DFT results

gas-phase reaction Hf(CH3O)(MeCp)2(CH3) → Hf(HCHO)(MeCp)2 + CH4; RPBE//PBE0-D3(BJ) (remark: the same calculation in ωB97M-V missed its lab check on main-group barriers); activation enthalpy at 298 K (one step) 147.2 kJ/mol
gas-phase reaction SiH2Cl2 + HF → SiHFCl2 + H2; CCSD(T)//PBE0-D3(BJ) (remark: not checked against measurements; the barrier from the reactants' complex may be much higher); activation enthalpy at 298 K (one step, from separated reactants) 135.7 kJ/mol
the gas-phase reaction HfCpCl3 + SiF(OSiH3)3 → HfCl3F + Si(OSiH3)3(cyclo[CHCHCHCHCH]), second reactant: a molecular model of a fluoride; surface modeled: silica; PBE0-D3(BJ)//ωB97X-D3(BJ) (remark: not checked against measurements); activation enthalpy at 298 K (from separated reactants, singlet path) 163.5 kJ/mol
gas-phase reaction Mo(cyclo[CH2CHCHCHCHCHCH])(CO)2 + HOSiH2OSiH2OH → MoH(cyclo[CH2CHCHCHCHCHCH])(OSiH2OSiH2OH)(CO)2, second reactant: a molecular model of a pair of neighbouring silanols; surface modeled: silica; PW6B95-D3(BJ)//ωB97X-D3(BJ) (remark: not checked against measurements; a proton relay through the neighboring OH wasn't searched, and can be far lower); activation enthalpy at 298 K (from separated reactants, singlet path) -10.1 kJ/mol
the gas-phase ligand exchange SiH3N(CH3)2 + AlH(CH3)2 → SiH4 + Al(N(CH3)2)(CH3)2; r2SCAN-D4//ωB97X-D3(BJ) (remark: not checked against measurements); activation enthalpy at 298 K (from separated reactants, singlet path) -56.4 kJ/mol
the gas-phase reaction Ni(acac)2 → Ni(acac)(CH3) + CH3C(O)CHCO, acac: acetylacetonate; PBE0-D3(BJ) (remark: the same calculation in ωB97M-V missed its lab check on main-group barriers; the saddle lies below the separated products; a ground state's spin is unsure; a bond opens before this saddle, over an unknown barrier; the products need a change of spin); activation enthalpy at 298 K (one step) 206.5 kJ/mol; activation entropy at 298 K and 1 bar (one step) 5 J/(mol K)
gas-phase reaction PH3 + HF → PH2F + H2; ωB97M-V//PBE0-D3(BJ) (remark: not checked against measurements; the barrier from the reactants' complex may be much higher); activation enthalpy at 298 K (one step, from separated reactants) 254.8 kJ/mol; Gibbs energy of activation at 298 K and 1 bar (one step, from separated reactants) 288 kJ/mol; Gibbs energy of activation at 500 K and 1 bar (one step, from separated reactants) 312 kJ/mol; Gibbs energy of activation at 700 K and 1 bar (one step, from separated reactants) 336 kJ/mol
gas-phase reaction SiH3(NHEt) → SiH2 + EtNH2; PBE0-D3(BJ) (remark: not checked against measurements; the saddle lies below the separated products); activation enthalpy at 298 K (one step) 272.0 kJ/mol; activation entropy at 298 K and 1 bar (one step) -6 J/(mol K)
the gas-phase reaction Al(EtCp)(CH3)2 → Al(cyclo[C(CH2CH2)CHCHCHCH])(CH3) + CH4; ωB97M-V//PBE0-D3(BJ) in PySCF (remark: this method missed its lab check on main-group barriers); activation enthalpy at 298 K (one step) 212.4 kJ/mol
gas-phase reaction NiI2 + NH3 → NiI(NH2) + HI; PBE0-D3(BJ) (remark: not checked against measurements; the saddle lies below the separated products; the barrier from the reactants' complex may be much higher); activation enthalpy at 298 K (one step, from separated reactants) 84.6 kJ/mol; activation entropy at 298 K and 1 bar (one step, from separated reactants) -110 J/(mol K)
the gas-phase reaction SnMe(NMe2)3 + NH3 → Sn(NH2)(NMe2)3 + CH4; ωB97M-V//PBE0-D3(BJ) (remark: not checked against measurements; the barrier from the reactants' complex may be much higher); activation enthalpy at 298 K (one step, from separated reactants) 163.8 kJ/mol; Gibbs energy of activation at 298 K and 1 bar (one step, from separated reactants) 211 kJ/mol; Gibbs energy of activation at 500 K and 1 bar (one step, from separated reactants) 242 kJ/mol; Gibbs energy of activation at 700 K and 1 bar (one step, from separated reactants) 271 kJ/mol
NbCl5 + H2O2 → Nb(OOH)Cl4 + HCl (gas-phase protonolysis); PW6B95-D3(BJ)//ωB97X-D3(BJ) (remark: the same calculation in ωB97M-V missed its lab check on activation energies); activation enthalpy at 298 K (from separated reactants, singlet path) 17.6 kJ/mol